Computed values

Formula; Space group; Case; experiment; Theory; Remark; Result
ZnSi₃₄C₃₅; R3, No. 146; -; -; r2SCAN+rVV10; -; "theoretical widest gap near the Fermi level 1.857 eV; theoretical gap between filled and empty levels 0.000 eV"
zircon-type ZrSiO₄; -; rhodium replacing silicon, with 25% rhodium; undoped ZrSiO4 (body-centred tetragonal, I41/amd): band gap 6.5 eV (approximate experimental value); M05-2X; -; "theoretical widest gap near the Fermi level 5.959 eV; theoretical gap between filled and empty levels 5.959 eV; net spin moment of the cell 1 μB; largest spin moment on one atom 0.674 μB"
VSc₃O₇; C222₁, No. 20; molybdenum replacing vanadium, substituted fraction x = 1/4; -; MN15; doubtful; theoretical widest gap near the Fermi level 3.275 eV
barium zincate; Cmcm, No. 63; -; -; HSE06; -; "theoretical widest gap near the Fermi level 3.872 eV; theoretical gap between filled and empty levels 3.872 eV"
BiGaO3; P-1; neutral Bi vacancy, 30-atom cell; -; DD-RSH-CAM; doubtful; theoretical widest gap near the Fermi level 4.127 eV
Al₃As₂Sb; Pm, No. 6; neutral vacant arsenic site (site 3 of 4), 48-atom host supercell; -; HSE06; -; "theoretical widest gap near the Fermi level 0.369 eV; theoretical gap between filled and empty levels 0.369 eV; net spin moment of the cell 1 μB; largest spin moment on one atom 0.170 μB"
Zn₃Cd₃S₄Te₂; P3m1, No. 156; -; -; rMS-RPBEl; -; "theoretical widest gap near the Fermi level 0.737 eV; theoretical gap between filled and empty levels 0.737 eV"
Cd₅MgTe₆; P2, No. 3; zinc replacing cadmium (site 3 of 3), substituted fraction x = 1/10; -; GW (G0W0 from HSE06); -; "theoretical widest gap near the Fermi level 1.992 eV; theoretical gap between filled and empty levels 1.992 eV"